Calculated properties

crystal, system, theory, remark, result
gas-phase dissociative electron attachment e⁻ + WCp2H → WCp2 + H⁻, -, B2GP-PLYP-D3(BJ)//ωB97X-D3(BJ), not checked against measurements, thermodynamic threshold energy at 0 K 2.54 eV
unsupported slab model of β-Ga2O3(010) built from 10 cation layers of the C2/m crystal, "indices w.r.t. 12.2×3.0×5.8 Å cell, O swapped for 2 F on both sides, 2× per side per 69 Å²", r2SCAN+rVV10, not checked against measurements, ⟨q_Bader⟩ of cations in cation layer 1 (numbered from the higher-E_vac side) 1.95 e; ⟨q_Bader⟩ of cations in cation layer 2 (numbered from the higher-E_vac side) 1.96 e; ⟨q_Bader⟩ of cations in cation layer 3 (numbered from the higher-E_vac side) 1.95 e; ⟨q_Bader⟩ of cations in cation layer 4 (numbered from the higher-E_vac side) 1.96 e; ⟨q_Bader⟩ of cations in cation layer 5 (numbered from the higher-E_vac side) 1.96 e; ⟨q_Bader⟩ of cations in cation layer 6 (numbered from the higher-E_vac side) 1.96 e
"a free-standing (0001) film of 8 cation layers cut from α (corundum, R-3c) Al2O3", "indexed on a 4.8 × 4.8 × 13.0 Å cell, with 2 HF taken up on each face per 20 Å² cell", r2SCAN+rVV10, not checked against measurements; sensitive to the arrangement of H, mean bond length of F bound to 1 cation (at the face with the higher vacuum level) 1.73 Å; mean Bader charge of F bound to 1 cation (at the face with the higher vacuum level) -0.85 e; ⟨M–F⟩ bond length of 3-coordinated F at the higher-vacuum-level termination 1.99 angstrom; mean Bader charge on F atoms coordinated to 3 cations on the higher-vacuum-level face -0.91 e; ⟨M–O⟩ bond length of 3-coordinated O at the higher-vacuum-level termination 1.81 angstrom; mean Bader charge on O atoms coordinated to 3 cations on the higher-vacuum-level face -1.65 e
initially unpassivated platinum (111) surface with bromine adsorbed to an areal density of 5.0 atoms/nm², "removal of one surface atom as PtBr2(g), in-plane supercell area: 0.80 nm2", r2SCAN+rVV10, not checked against measurements; an upper bound, "energy required for removal at the least strongly held site found, any ligands being taken from the surface 5.34 eV"